We ran rev-vdW-DF2 on W((CH3)3CN)2(N(CH3)2)2 adsorbed on W(110) and found that its zero-point energy change on adsorption is -0.04 eV, its net Bader charge on the adsorbate is -1.26 e, its work function change on adsorption (one adsorbate per 1.78 nm²) is -1.33 eV and its highest harmonic wavenumber of the adsorbate is 3110 cm-1.

When CH3CCH adsorbed on Si-terminated MnP-type RhSi(011) (axes b < a < c) is calculated with rev-vdW-DF2, the zero-point energy change on adsorption is 0.09 eV, the net Bader charge on the adsorbate is -1.33 e, the work function change on adsorption (one adsorbate per 1.58 nm²) is -0.15 eV and the highest harmonic wavenumber of the adsorbate is 2996 cm-1.

We ran rev-vdW-DF2 on SiH3CH2CHCH2 adsorbate on IrSi(011) with Si termination, indexed with axes b < a < c (remark: a pose with a barely broken bond is lower; some starts fell apart, so it may be short-lived) and found that its zero-point energy change on adsorption is 0.03 eV, its net Bader charge on the adsorbate is -0.69 e, its work function change on adsorption (one adsorbate per 1.57 nm²) is -0.14 eV and its highest harmonic wavenumber of the adsorbate is 2990 cm-1.

We ran rev-vdW-DF2 on SiH3I on Si-terminated HfSi(210) (b < c < a setting) (remark: some starts fell apart, so it may be short-lived) and found that its zero-point energy change on adsorption is -0.01 eV, its net Bader charge on the adsorbate is -0.79 e, its work function change on adsorption (one adsorbate per 1.07 nm²) is 0.22 eV and its highest harmonic wavenumber of the adsorbate is 2159 cm-1.